First-principles data

Formula & System & Method & Remark & Result \\
\hline
a-In-Zn-O (cation ratio In:Zn = 1:3) & Zn atom (bonded to 4 O; 3.10 Å from the defect) at an O vacancy (charge 0; the missing O was bonded to 3 In and 1 Zn; nearest metals In at 2.0 Å, In at 2.0 Å, In at 2.7 Å, Zn at 2.7 Å and Zn at 2.9 Å) & LAK on r2SCAN geometries & such values missed their lab check; a learned potential made the glass; it may ionize in a larger cell & zinc-67 quadrupolar coupling C_Q -16.0 MHz \\
a-InGaZnO$_4$ cooled at a rate of 270 × 10¹² K/s & Zn atom (bonded to 3 O; to 4 O without the defect; 2.52 Å from the defect) at an O vacancy holding one H (charge -1; as H on metal; the missing O was bonded to 1 In, 1 Ga and 2 Zn; nearest metals Ga at 1.9 Å, Zn at 2.4 Å, Zn at 2.5 Å, In at 2.9 Å and Ga at 3.4 Å) & HSE06 on r2SCAN geometries & such values missed their lab check; a learned potential made the glass; it may ionize in a larger cell; metals trap two of the electrons, and in HSE06 such forms are almost never as stable as charge +1 & zinc-67 quadrupolar coupling C_Q 50.3 MHz \\
amorphous In-Ga-Zn-O (In:Ga:Zn = 4:2:3) & Zn atom (bonded to 5 O at 1.98 to 2.32 Å), defect-free, quenched sample 4 & r2SCAN with semicore states & such values missed their lab check; a learned potential made the glass & zinc-67 quadrupolar coupling C_Q -11.6 MHz \\
amorphous In-Ga-Zn oxide (In:Ga:Zn = 5:1:6) & Zn atom (with a share of the trapped electrons; neighbours O at 2.00, 2.24 and 2.26 Å; H at 1.67 Å; nearest metal Zn at 2.46 Å; 1.67 Å from the defect) at an O vacancy holding one H (charge -1; as H on metal; the missing O was bonded to 1 In and 3 Zn; nearest metals Zn at 1.6 Å, Zn at 1.8 Å, In at 2.0 Å, Zn at 2.2 Å and Zn at 3.1 Å) & HSE06 on r2SCAN geometries & such values missed their lab check; a learned potential made the glass; it may ionize in a larger cell; metals trap two of the electrons, and in HSE06 such forms are almost never as stable as charge +1 & zinc-67 quadrupolar coupling C_Q 10.4 MHz; η$_Q$ 0.61 \\
a-Ga-Zn-O (cation ratio Ga:Zn = 1:5) & Zn atom (bonded to 4 O at 1.91 to 2.06 Å) (the lower in coupling of 2 such), defect-free, quenched sample 2 & DFT-r2SCAN & such values missed their lab check; a learned potential made the glass & zinc-67 quadrupolar coupling C_Q -25.2 MHz; η$_Q$ 0.49 \\
a-Ga-Zn-O (cation ratio Ga:Zn = 1:2) & Zn atom (bonded to 4 O at 1.88 to 2.17 Å), defect-free, quenched sample 2 & LAK on r2SCAN geometries & such values missed their lab check; a learned potential made the glass & zinc-67 quadrupolar coupling C_Q 27.2 MHz \\
amorphous In-Ga-Zn oxide (In:Ga:Zn = 2:1:1) & Zn atom (bonded to 4 O; 3.07 Å from the defect) at interstitial H (charge -1; as a hydroxyl; nearest metals Ga at 2.5 Å, Ga at 2.6 Å, In at 2.8 Å, Ga at 3.1 Å and Ga at 3.1 Å) & DFT-r2SCAN & such values missed their lab check; a learned potential made the glass; it may ionize in a larger cell; metals trap two of the electrons, and in HSE06 such forms are almost never as stable as charge +1; includes a lasting rearrangement of the glass & zinc-67 quadrupolar coupling C_Q 19.7 MHz; η$_Q$ 0.65 \\
amorphous In-Ga-Zn-O (In:Ga:Zn = 1:1:4) & Zn atom (bonded to 4 O at 1.98 to 2.08 Å), defect-free, quenched sample 1 & DFT-r2SCAN & such values missed their lab check; a learned potential made the glass & zinc-67 quadrupolar coupling C_Q 36.1 MHz; η$_Q$ 0.15 \\
a-In-Zn-O (cation ratio In:Zn = 1:5) & Zn atom (bonded to 4 O; to 5 O without the defect; 2.62 Å from the defect) at interstitial H (charge -1; as H on metal; nearest metals Zn at 1.7 Å, Zn at 1.9 Å, In at 2.5 Å, Zn at 2.6 Å and Zn at 2.7 Å) & HSE06 on r2SCAN geometries & such values missed their lab check; a learned potential made the glass; usually not the lowest form at this charge & zinc-67 quadrupolar coupling C_Q -11.7 MHz \\
amorphous In-Ga-Zn-O (In:Ga:Zn = 3:1:1) & Zn atom (bonded to 4 O; 3.43 Å from the defect) at an O vacancy (charge 0; the missing O was bonded to 2 In and 1 Zn; nearest metals In at 1.7 Å, Zn at 1.8 Å, In at 1.9 Å, In at 3.3 Å and Zn at 3.3 Å) & HSE06 on r2SCAN geometries & such values missed their lab check; a learned potential made the glass; it may ionize in a larger cell; includes a lasting rearrangement of the glass & zinc-67 quadrupolar coupling C_Q 32.1 MHz \\
amorphous In-Ga-Zn-O (In:Ga:Zn = 3:1:2) & Zn atom (bonded to 5 O; to 4 O without the defect; 2.54 Å from the defect) at interstitial H (charge +1; as a hydroxyl; nearest metals Zn at 2.3 Å, Zn at 2.3 Å, Zn at 2.5 Å, In at 2.6 Å and In at 2.7 Å) & HSE06 on r2SCAN geometries & such values missed their lab check; a learned potential made the glass & zinc-67 quadrupolar coupling C_Q -16.5 MHz \\
a-In-Zn-O (cation ratio In:Zn = 2:1) & Zn atom (bonded to 4 O; 4.00 Å from the defect) at an O vacancy (charge +2; the missing O was bonded to 3 In and 1 Zn; nearest metals Zn at 1.9 Å, In at 2.3 Å, In at 2.6 Å, In at 2.7 Å and In at 3.2 Å) & LAK on r2SCAN geometries & such values missed their lab check; a learned potential made the glass & zinc-67 quadrupolar coupling C_Q 30.4 MHz \\